Computed values

As2 Fe5 Sb2 (Imm2) | DFT-PBEsol | electronic DOS in a window of about ±0.4 eV centered on the Fermi energy: 0.864 states/eV per atom | spin polarization around the Fermi energy: -25.28 % | largest local magnetic moment (spin contribution): 2.101 μ_B | energy of mixing ΔE_mix (reference states: Fe₅Sb₄ and Fe₅As₄, both in space group Imm2): 73.12 meV per atom
Ni6GaAl5 (Cmmm), (010) surface, 18.3 Å film | DFT (LDA) | electron work function: 4.83 eV